Al2Se3 in R-3m was studied in r2SCAN meta-GGA, where its r2SCAN electron-phonon coupling constant λ at a doping of 0.1 electrons per atom equals 0.27, its α²F-weighted log-average phonon energy from r2SCAN with 0.1 excess electrons per atom equals 15.3 meV, its superconducting T_c from an anisotropic r2SCAN calculation with 0.1 extra electrons/atom equals 0.0 K and its r2SCAN superconducting T_c for n-type doping of 0.1 electrons/atom equals 0.0 K.